{"formula": "In₃MoO₆ (indium molybdenum oxide)", "sg": "R3", "xc": "r2SCAN+U", "compression modulus [GPa]": 182}
{"formula": "MnScCrTe4", "sg": "Imma", "xc": "r2SCAN+rVV10", "compression modulus [GPa]": 53}
{"formula": "Ni₂Mo₆N₉ (nickel molybdenum nitride)", "sg": "P6₃/mcm", "xc": "r²SCAN", "compression modulus [GPa]": 272}
{"formula": "Mg₆Pb₂Si (magnesium lead silicide)", "sg": "Immm", "xc": "r²SCAN", "compression modulus [GPa]": 47}